Computed values

* tetrafluoromethane phase II, (001) biaxial strain, ε = +1%: G0W0+BSE binding energy E_bind of the lowest momentum-direct exciton 3.628 eV, E_opt (first bright exciton) 12.02 eV, n(589 nm) with excitonic effects 1.294
* K₄Au₄SnSi (C2): DFT-PBEsol mean atomic volume 27.4 Å³ per atom
* Mg₂Fe₃Ga (R3̄m): DFT-PBEsol incompressibility 109 GPa
* RhNiAgTi3 (Amm2): DFT-r2SCAN mean density of states in a window of roughly ±0.2 eV centred on E_F 1.232 states/eV per atom